optB86b-vdW run on indium(I) selenide (space group P-3m1, #164), -1.5% biaxial strain in the (11-20) plane finished: density of states within about 0.2 eV of the Fermi level = 0.301 states/eV per atom, mean Fermi velocity = 8.230 10⁵ m/s, energy relative to the unstrained cell = 2.603 meV/atom, mean in-plane stress, positive in tension = -0.984 GPa
r²SCAN run on Y6CoO12 (space group R-3) finished: largest spin moment on one atom = 1.795 μB